Calculated properties

| Crystal | Symmetry | Case | Theory | Remark | Result |
|---|---|---|---|---|---|
| rhombohedral KCs₂SbF₆ | R3 | - | r2SCAN | - | ρ_calc 4.25 g/cc; E_coh per atom 3.81 eV atom⁻¹ |
| trigonal SnBi₃IF | P3̄m1 | - | r2SCAN+rVV10 | - | net magnetic moment μ 0.00 μB/atom |
| cubic AlBeRhLi | F4̄3m | - | PBE | - | mean atomic volume 12.2 A^3/atom |
| monoclinic RbBr₂ | C2/m | - | DD-r2SCANH with spin-orbit coupling | - | excess of the smallest direct bandgap over the fundamental bandgap at the DD-r2SCANH level 0.08 eV |
| marcasite-type OsP2 | Pnnm | temperature: 300 | r2SCAN | - | fractional four-phonon contribution to the inverse lifetime of heat-carrying phonons at room temperature from Boltzmann transport theory at the r2SCAN level 1 %; phonon mean-free-path at a normalised accumulated thermal conductivity of 0.5 at room temperature (Peierls–Boltzmann equation, r²SCAN) 172.7 nm |
| cubic WTlO₃ | Pm3̄m | - | r2SCAN | - | enthalpy of formation -1.76 eV atom⁻¹ |
| Ti3O3N2 | Cmcm | - | r2SCAN with independent particles and HSE06's gap, at long wavelengths | - | Δn(ω→0) in the IPA 0.291; independent-particle refractive index in the long-wavelength limit 2.62 |
| hexagonal HgBaO₂ | P6̄m2 | - | HSE06 | - | calculated min. direct gap 4.42 eV; calculated band-gap energy (incl. SOC) 3.83 eV; ρ_calc 6.63 g/cc; energy relative to competing phases 46 meV per atom |
| cubic BaRa₃I₈ | Pm3̄m | - | r2SCAN+rVV10 | without LO-TO splitting | maximum zone-center phonon frequency (no LO-TO splitting) 89 1/cm |
| orthorhombic ScCdRbSe₃ | Cmcm | - | PBEsol, of the electrons alone, at long wavelengths | - | optical index n 2.571; birefringence Δn 0.590 |
| KZnAs | P63/mmc | - | r2SCAN+rVV10 | - | frequency of the lowest-lying optical mode 51 1/cm; maximum phonon frequency ω_max at Γ (with NAC) 272 1/cm; frequency ω for in-phase motion of potassium and its periodic copies 116 1/cm |
| orthorhombic SnLa | Cmcm | - | r2SCAN+rVV10 | - | net magnetic moment μ 0.00 μB/atom |
| tetragonal NiTiCs₂H₆ | P4/mmm | - | r2SCAN+rVV10, from the optical spectrum | - | free-carrier plasma energy 3.14 eV |
| rhombohedral copper scandium oxide | - | - | r2SCAN | - | total (electronic + ionic) dielectric constant 12.6 |
| Li3PbI5 | Cm | - | r2SCAN+rVV10 | - | enthalpy of formation -1.12 eV atom⁻¹ |
| hexagonal LaCsO₂ | P6₃/mmc | - | r2SCAN | - | electron band mass 0.56 m_0 |